Simulation summary

crystal & space group & case & method & remark & smallest-magnitude principal value of the ¹⁷⁷Hf hyperfine tensor [MHz] & intermediate-magnitude principal value of the ¹⁷⁷Hf hyperfine tensor [MHz] & ¹⁷⁷Hf principal hyperfine coupling constant (largest in magnitude) [MHz] \\
\hline
monoclinic hafnium oxide & - & missing hafnium atom (VHf), charge +1, spin 1/2, about C1 symmetry, nucleus: Hf with 7 O at 2.01 to 2.36 Å, 2.1 Å from the atom with the most spin & HSE06 & a lower, rearranged state exists; the state is in doubt; the isotropic part lacks core polarization & -31.8 & -34.0 & -35.6 \\
HZO & No. 7 & vacancy–vacancy defect pair (VO–VHf), polar orthorhombic phase, Hf and Zr in alternate (001) planes, charge -1, spin 1/2, on the O site with 2 Hf and 1 Zr at a mean 2.11 Å, about C1 symmetry, nucleus: Hf with 8 O at 2.05 to 2.70 Å, 2.7 Å from the atom with the most spin & HSE06 & this charge is never the stable one; the isotropic part lacks core polarization & -7.76 & -8.42 & -9.35 \\
hafnon (hafnium silicate) & - & missing hafnium atom (VHf), charge +1, spin 1/2, about C1 symmetry, nucleus: Hf with 8 O at 2.09 to 2.28 Å, 4.56 Å from the atom with the most spin & HSE06 & the state is in doubt; the isotropic part lacks core polarization & -1.05 & -1.16 & -1.23 \\